First-principles data

Al(EtCp)(CH3)2 adsorbed on Al/Ni-terminated NiAl(110)
functional: rev-vdW-DF2
vibrational zero-point energy change accompanying adsorption: -0.05 eV
net Bader charge of the adsorbate: -0.64 e
Δφ on adsorption at 1.64 nm² per adsorbate: -0.53 eV
upper end of the adsorbate's harmonic vibrational spectrum: 3082 cm⁻¹

bare Cu(111), NH3 adsorbed on a full inhibitor layer of aniline (bound by aniline → C6H6N* + ½ H2; 5.4 per nm²), 1.48 nm² cell
functional: r2SCAN+rVV10
remark: the reference surface relaxed to a lower form
closest approach of the molecule's N to any surface Cu atom: 1.98 Å
closest approach of the molecule's H to any surface N atom: 2.23 Å
Q<sub>Bader</sub>(adsorbate): 0.11 e

bare TiN(100), reaction [C4H9S]* + Mo(C6H6)2 → [C4H9S]Mo(C6H6)* + C6H6 at a full inhibitor layer of butanethiol (bound by BuSH → C4H9S* + ½ H2; 5.6 per nm²), 1.78 nm² cell
functional: r2SCAN+rVV10
remark: not checked against measurements; from a constrained structure, not a true saddle; its electronic state is in doubt; the reference layer relaxed to a lower form
reaction barrier from the adsorbed state: 5.60 eV

α-cristobalite SiO<sub>2</sub>(101) with 4.9 single Si-OH groups per nm², reaction O-Hf(NEtMe)3* + N2H4 → O-Hf(NEtMe)2(NHNH2)* + HNEtMe (co-reactant's ligand exchange; following O-H* + Hf(NEtMe)4 → O-Hf(NEtMe)3* + HNEtMe; the grafted Hf is bonded to one O and one OH of the surface), slab model with a 1.63 nm² lateral cell
functional: RPBE//r2SCAN+rVV10
remark: not checked against measurements; includes a rearrangement after desorption; other bonds change too
E<sub>des</sub> (product): -1.12 eV

monolayer MoS2, after replacing 8.6 S per nm² by Cl, 1.40 nm² cell
functional: r2SCAN+rVV10
remark: a rebuilt layer, which a real surface needn't reach
E<sub>vac</sub>(modified) − E<sub>vac</sub>(unmodified), each relative to the potential deep in the slab: -0.89 eV

clean (111)A surface of GaAs with 2×2 reconstruction, reaction CBr4(g) → CBr3* + Br* (dissociative adsorption; CBr3 goes to the As atom and Br to the Ga atom) at two bonded surface atoms (bare Ga and bare As), slab model with a 1.66 nm² lateral cell
functional: transition-state theory on rev-vdW-DF2//r2SCAN+rVV10
remark: r2SCAN+rVV10 missed its lab check on barriers
log10 of the gas-surface reaction rate in s⁻¹ per free site at a reactant gas pressure of 1 Torr and 400 °C: 3.5
log10 of the gas-surface reaction rate in s⁻¹ per free site at a reactant gas pressure of 1 Torr and 550 °C: 3.2
log10 of the gas-surface reaction rate in s⁻¹ per free site at a reactant gas pressure of 1 Torr and 700 °C: 3.1
log₁₀ of the first-order rate constant for reaction from the adsorbed state, in s⁻¹, at 400 °C: 11.5
log₁₀ of the first-order rate constant for reaction from the adsorbed state, in s⁻¹, at 550 °C: 11.8
log₁₀ of the first-order rate constant for reaction from the adsorbed state, in s⁻¹, at 700 °C: 12.0

hydrolysis of the Si-Si bond in SiH<sub>2</sub>(OH)-SiH<sub>2</sub>OH (a cluster model of silicon) in aqueous solution, 3 additional explicit water molecules, pure water, associative mechanism
functional: r2SCAN-D4/SMD//B3LYP-D4
remark: this method missed its lab check; the change with temperature is unreliable
log10(k<sub>Eyring</sub>/s⁻¹) per bond at 80 °C in pure water: -4.0
log10(k<sub>Eyring</sub>/s⁻¹) per bond at 160 °C in pure water: -2.4

trigonal ditantalum nitride in P-3m1, random distribution of Si on the Ta sublattice, Ta-site fraction 9%, overall site fraction 6.1/100
functional: DFT-PBEsol
remark: many defects may have changed form on relaxing; a cell changed shape, which a film might not allow
atomic RMSD from ideal lattice sites: 0.20 Å
largest principal strain against the perfect crystal at equal volume (in any cell, uncertain by up to 2 points): 3.5 %

(10-12) twin boundary in WC-type TaN
functional: RPBE
remark: not checked against measurements
interfacial energy of the grain boundary: 0.996 J/m^2

step in which adsorbed MoO(OH)Br<sub>2</sub> and adsorbed H react to give adsorbed MoOBr<sub>2</sub> and adsorbed H<sub>2</sub>O on Mo(110)
functional: r2SCAN+rVV10//rev-vdW-DF2
remark: the same calculation in rev-vdW-DF2 missed its lab check; only an estimate, as no saddle converged; further bonds break past the saddle; the top lies below the separated reactants or products
E<sub>TS</sub> − E<sub>IS</sub>, with the reactants adsorbed separately as the initial state: 1.45 eV

gaseous SiH2(tBu)⁻, singlet, anion of: (tert-butyl)dihydridosilicon
functional: ωB97X-D3(BJ)
E<sub>ZPE</sub>: 3.683 eV

surface reaction cyclo[C(CC)CHCHC(CO)CHCH](ads) → cyclo[C(CC)CHCHCCHCH](ads) + CO(ads) on Ru(10-11)
functional: r2SCAN+rVV10//rev-vdW-DF2
remark: the same calculation in rev-vdW-DF2 missed its lab check
E<sub>a</sub> from the adsorbed reactant: 1.02 eV